DFT-r2SCAN gives Rb3NaIrO6 (R-3c) a computed minimum direct band gap of 0.12 eV and a computed band gap including spin-orbit coupling of 0.00 eV.
DFT-HSE06 gives Sr2BiCoO6 (I4/m) a computed minimum direct band gap of 2.01 eV and a computed band gap including spin-orbit coupling of 2.00 eV.
DFT-r2SCAN gives YbRu2O6 (P-31m) a computed minimum direct band gap of 0.23 eV and a computed band gap including spin-orbit coupling of 0.15 eV.
DFT-HSE06 gives C9H12N4O4S (P-1) a computed minimum direct band gap of 3.92 eV and a computed band gap including spin-orbit coupling of 3.91 eV.
DFT-HSE06 gives Ag2MgSiS4 (I-42m) a computed minimum direct band gap of 2.73 eV and a computed band gap including spin-orbit coupling of 2.64 eV.
DFT-HSE06 predicts that TlPbSbBr6 (P-31c) has a computed minimum direct band gap of 2.71 eV, a computed band gap including spin-orbit coupling of 2.44 eV and a computed minimum vertical band gap in the presence of SOC of 2.44 eV.
DFT-HSE06 gives RaY2NiO5 (Immm) a computed minimum direct band gap of 4.14 eV and a computed band gap including spin-orbit coupling of 3.96 eV.
DFT-HSE06 predicts that Ra4ScWReO12 (R3m) has a computed minimum direct band gap of 3.31 eV, a computed band gap including spin-orbit coupling of 3.11 eV and a computed minimum vertical band gap in the presence of SOC of 3.25 eV.
DFT-HSE06 gives GaAl3As4 (P-43m) a computed minimum direct band gap of 2.08 eV, a computed band gap including spin-orbit coupling of 1.79 eV and a computed minimum vertical band gap in the presence of SOC of 1.97 eV. In experiments on Ga0.25Al0.75As (alloy, F-43m), the smallest direct gap is 2.42 eV (300 K, Schottky barrier photoresponse) and the band gap is 2.0 eV (300 K, indirect, Schottky barrier photoresponse).
DFT-HSE06 predicts that Bi2ZnPdO6 (R3) has a computed minimum direct band gap of 1.90 eV, a computed band gap including spin-orbit coupling of 1.75 eV and a computed minimum vertical band gap in the presence of SOC of 1.85 eV.
DFT-r2SCAN gives Sr3Ir2O9 (R-3c) a computed minimum direct band gap of 1.07 eV and a computed band gap including spin-orbit coupling of 0.76 eV.
r2SCAN+rVV10 gives C6H16N6O10Zn (C2/c) a computed minimum direct band gap of 3.84 eV.